Simulation summary

Calculations on Zr4PtCu in P4/mmm with r2SCAN+SOC yield a density of states within about 0.2 eV of the Fermi level of 0.608 states/eV per atom.
With rVV10+SOC, we obtain for the (10-10) surface of NbIr3 in P63/mmc, no. 194 (9.6-Å-thick slab) a density of states within about 0.2 eV of the Fermi level of 0.940 states/eV per atom.
With hybrid DFT (HSE06), we obtain for the (11-20) surface of TiVC2 in P63/mmc (6.0 Å film) (remark: doubtful: the cells may be in different spin or electronic states, so their differences needn't come from the stated change) a density of states within about 0.2 eV of the Fermi level of 0.406 states/eV per atom.
Calculations on the (10-10) surface of LaRh2 in P63/mmc, no. 194 (13.9-Å-thick slab) with MS-B86bl yield a density of states within about 0.2 eV of the Fermi level of 0.884 states/eV per atom.
With HSE12, we obtain for the (110) surface of MoPAs in C2/m, no. 12 (5.9-Å-thick slab) a density of states within about 0.2 eV of the Fermi level of 0.289 states/eV per atom.
With optB86b-vdW, we obtain for α-MoB2 in P6/mmm, no. 191 a density of states within about 0.2 eV of the Fermi level of 0.500 states/eV per atom and a mean Fermi velocity of 6.365 10⁵ m/s.
Calculations on HfTaS2Se2 in C2/m, no. 12 with r2SCAN+D3(BJ) yield a density of states within about 0.2 eV of the Fermi level of 0.366 states/eV per atom.
Calculations on the (11-20) surface of NiAgAl3 in R3m, no. 160 (4.2-Å-thick slab) with DFT (r2SCAN) (remark: doubtful: the cells may differ in a second way, such as a distortion that only some of them made, so their differences needn't come from the stated change) yield a density of states within about 0.2 eV of the Fermi level of 0.734 states/eV per atom.
With MS-PBEl, we obtain for the (110) surface of MoNiCu2 in P4mm, no. 99 (5.5-Å-thick slab) (remark: doubtful) a density of states within about 0.2 eV of the Fermi level of 0.958 states/eV per atom.
Calculations on the (110) surface of MnPd4Cu4 in I4/mmm, no. 139 (11.1-Å-thick slab) with hybrid DFT (HSE06) yield a density of states within about 0.2 eV of the Fermi level of 0.240 states/eV per atom, a spin polarisation near the Fermi level of -11.18 % and a largest spin moment on one atom of 4.257 μB.
Calculations on the (110) surface of LaRhGe in I41md (12.2 Å film) with BEEF-vdW yield a density of states within about 0.2 eV of the Fermi level of 0.705 states/eV per atom.
Calculations on the (110) surface of ZrPdIn2 in Cmcm, no. 63 (8.1-Å-thick slab) with hybrid DFT (HSE06) yield a density of states within about 0.2 eV of the Fermi level of 0.389 states/eV per atom.